DFT results

When the (121) surface of Co2N (space group Pnnm) is calculated with DFT-r2SCAN, the γ<sub>surf</sub> is 1.36 J/m^2. We ran DFT-r2SCAN on Li<sub>2</sub>ThPt<sub>2</sub> (space group No. 166) and found that its r2SCAN electron-phonon resistivity at room temperature in the lowest-resistivity direction is 14.39 μΩ·cm, its resistivity ratio of the least conductive to the most conductive direction at the r2SCAN level is 1.81, its ρ<sub>ph</sub>(77 K) from Ziman's formula with r2SCAN is 4.05 μΩ·cm, its r2SCAN phonon-limited TCR at room temperature is 0.354 % per K, its Drude momentum relaxation time at room temperature calculated with r²SCAN is 13.6 fs and its ħω_p (r²SCAN) is 4.18 eV. We ran r²SCAN+rVV10 on Cs<sub>2</sub>Th<sub>2</sub>S<sub>5</sub> (space group No. 64) and found that its B<sub>0</sub> is 47 GPa. When MgBeSi<sub>2</sub>P<sub>4</sub> (space group No. 82) is calculated with DFT-r2SCAN, the ΔH<sub>f</sub> is -0.43 eV/atom. We ran r²SCAN+rVV10 on RbAg<sub>3</sub>Te<sub>2</sub> (space group No. 2) and found that its total magnetic moment per atom is 0.00 μ_B/atom. We ran DFT-r2SCAN on Sr<sub>2</sub>La<sub>2</sub>O<sub>5</sub> (space group No. 64) and found that its lattice contribution to the c-axis thermal conductivity at room temperature from Boltzmann transport theory at the r2SCAN level is 2.30 W/m-K. We ran r²SCAN+rVV10, from the optical spectrum on Sr<sub>2</sub>Ni (space group No. 62) (wavelength: 633, thickness: 10) and found that its Drude plasma frequency is 1.39 eV. We ran r²SCAN with independent particles and HSE06's gap on HfTi<sub>3</sub>O<sub>8</sub> (space group No. 13) and found that its V-number is 23.1, its polarization anisotropy of the absorption onset is 0.05 eV, its ion-clamped dielectric constant within the independent-particle approximation (IPA) is 5.27, its theoretical maximum solar cell efficiency for a film 500 nm thick is 0.0 % and its α(589 nm) is 0.00 per μm. We ran DFT-r2SCAN on the (103) tetragonal BeHgTe2 surface (space group I-42d, no. 122) and found that its γ<sub>surf</sub> is 0.37 J/m^2. When Ba3Al3Si2 (space group P63/mmc) is calculated with DFT-r2SCAN, the ΔH<sub>f</sub> is -0.40 eV/atom. We ran r²SCAN+U on Fe2GeO5 (space group P-1) (remark: without scattering by spins) and found that its κ<sub>ph</sub>,a (300 K, r2SCAN+U BTE) is 9.04 W/m-K, its lattice contribution to the thermal conductivity along b at room temperature (Peierls–Boltzmann equation, r2SCAN with a Hubbard U correction) is 7.34 W/m-K, its phonon thermal conductivity in the c direction at room temperature from the BTE with r2SCAN+U force constants is 8.63 W/m-K, its largest principal value of the r2SCAN+U BTE lattice thermal conductivity tensor at room temperature is 9.94 W/m-K and its average κ<sub>L</sub> at room temperature without isotope scattering (r2SCAN+U, phonon BTE) is 8.33 W/m-K. We ran r²SCAN+U on PaVO<sub>5</sub> (space group No. 57) and found that its B<sub>0</sub> is 157 GPa. When ZrMnPt<sub>6</sub> (space group No. 225) is calculated with DFT-r2SCAN, the magnetic polarization J is 0.00 T and the absolute value of the spin polarization at E<sub>F</sub> is 0.00 %. We ran DFT-r2SCAN on Cu<sub>2</sub>ZnSnTe<sub>3</sub>Se (space group No. 8) and found that its volume per atom is 27.2 A^3/atom. When LuPtF<sub>7</sub> (space group No. 14) is calculated with DFT-r2SCAN, the volume per atom is 13.5 A^3/atom. We ran DFT-r2SCAN on a LuCu<sub>4</sub>Al<sub>8</sub>(111) slab (space group No. 139) and found that its γ<sub>surf</sub> is 1.29 J/m^2.